a free-standing (111) film of 4 cation layers cut from polar orthorhombic (Pca21) Hf0.5Zr0.5O2 (polar axis c, Hf and Zr in alternate planes, with 4 H2O taken up on each face and 1 × (H⁺ taken off on the positive face and H⁺ added on the negative face) per 45 Å² cell) was studied in LDA on r2SCAN+rVV10 geometries (remark: not checked against measurements), where its surface formation energy (mean of both faces, relative to the crystal and free H2O at 0 K) equals -0.7 J/m², its total energy referenced to the bulk monoclinic (P21/c) crystal and isolated H2O molecules at T = 0 K equals -216.0 meV per cation, its total energy of the corresponding bulk phase relative to the bulk m-phase (P21/c) equals 43.3 meV per cation and its reaction energy per cell of the bare film taking up H2O (negative when exothermic) equals -13.003 eV.
Within r2SCAN on r2SCAN+rVV10 geometries, a free-standing (011) film of 8 cation layers cut from monoclinic (P21/c) HfO2 (at -1.5% biaxial strain, bare) (remark: not checked against measurements) is found to have a surface formation energy (mean of both faces, relative to the equally strained crystal) of 1.8 J/m², an E − E_bulk(monoclinic P21/c, unstrained) of 526.9 meV per cation, a bulk energy difference ΔE (equally strained parent crystal minus unstrained monoclinic P21/c) of 24.7 meV per cation and an absolute difference in E_vac between the top and bottom surfaces of 0.00 eV.
Within r2SCAN+rVV10, a Pbcn ZrO2 (111) slab in vacuum (8 cation layers) (indexed on a 5.0 × 5.6 × 5.2 Å cell, bare) (remark: not checked against measurements; the Pbcn crystal isn't quite a minimum; it may have no barrier to the lower form; only metastable) is found to have a surface formation energy (mean of both faces) of 1.5 J/m², a total energy relative to the bulk m-phase (P21/c) of 431.2 meV per cation, a ΔE above the lowest-energy configuration found for the same film of 96 meV per cation and an absolute difference in E_vac between the top and bottom surfaces of 0.01 eV.
a substrate-free TiO2 film (tetragonal rutile, P42/mnm) with (001) orientation and 12 layers of cations (bare) was studied in PBEsol in Quantum ESPRESSO on r2SCAN+rVV10 geometries (remark: not checked against measurements), where its surface formation energy (mean of both faces) equals 1.4 J/m².